- Sc4CuTe (space group #11), I_Te center, site fraction 1/4: HSE06 DOS near EF (about ±0.4 eV) 0.656 states/eV per atom
- InGaAl4Sb6 (space group Pm), Hg substituting for In, 1 in 4: MACE-MPA-0+D3(BJ) (machine-learned potential) substitution energy 0.6 eV
- YAuSi (space group #157): HSE12s DOS near EF (about ±0.4 eV) 0.141 states/eV per atom
- PdBiTe(001) slab (space group #198), 13.3 Å thin film: r²SCAN mean nearest-neighbour distance 2.733 Å, film thickness t from the outermost nuclear positions 11.75 Å, smallest interatomic separation 2.692 Å
- InGa3Al2As6 (space group #1), Si_As center (site 6 of 6), site fraction 1/12: LDA (remark: doubtful: it includes the strain energy of another functional's geometry) substitution energy 1.8 eV
- Ga6AlAs7 (space group #5), Al_Ga^0 center (site 2 of 3), supercell of 56 atoms: r²SCAN mean radial shift ⟨Δr⟩ of the defect's first neighbours (negative if inward) 0.000 Å, maximum host-atom displacement 0.003 Å
- Mg2GeSi2O8 (space group C2/m), (001) surface, 22.9 Å film: r²SCAN E_vac − E_CBM 3.7 eV
- BaZnTiSe4(100) slab (space group #125), 8.1 Å thin film: HSE06 E_vac − E_CBM 3.7 eV
- Y2RuNi3Ga4 (space group #115): vdW-DF-cx DOS near EF (about ±0.4 eV) 0.594 states/eV per atom
- Cr3GaC (space group #63): BEEF-vdW calculated bandgap energy 0.0 eV
- Ruddlesden-Popper Rb3Cd2Cl7(100) slab, 7.8 Å thin film: HISS+SOC calculated smallest valence-to-conduction band gap at the same k-point 5.163 eV
- MgCd2SeTe2 (space group #5), Cd_i^0 center, relative to the pure elements, supercell of 24 atoms: r²SCAN (remark: doubtful) ΔEf 1.8 eV
- Cs2MnCl4 (space group C2/m), neutral Mn interstitial, 28-atom cell: PBEsol (remark: doubtful: the moment doesn't fit the electron count, so bands are partly filled on this k-mesh) total spin moment ms of the cell 3.392 Bohr magnetons, highest spin magnetic moment among all atomic sites 4.301 Bohr magnetons
- Nb4Pd5Pt (space group #38): r²SCAN average volume per atom 16 A^3/atom
- AgAlS2 (silver aluminium sulfide) (space group #156), Zr_Ag center, site fraction 1/9: r2SCAN+rVV10 total spin moment ms of the cell 2.999 Bohr magnetons, highest spin magnetic moment among all atomic sites 0.977 Bohr magnetons
- L12 CrPt3, Bi_Cr center, site fraction 1/8: PBEsol+DMFT largest long-lived d-shell local moment in the paramagnetic state 3.662 Bohr magnetons, highest instantaneous on-site magnetic moment of the d electrons 3.872 Bohr magnetons